Calculated properties

Task: estimate the HSE result for a cobalt substitutional on carbon (Co(C)) in 3C-carborundum (F-43m) (q = +1, Co displaced from the lattice site on relaxation, similar to a vacancy–interstitial complex) (remark: from a small supercell, whose images affect the defect strongly).
Answer: interatomic distance from Co to each of its 3 nearest Si among the neighbours of Co and of its original site 2.08 Å, interatomic distance from Co to each of its 3 nearest C among the neighbours of Co and of its original site 2.15 Å and 4th shortest Co···Si contact distance among Si atoms adjacent to Co or to its initial position 3.22 Å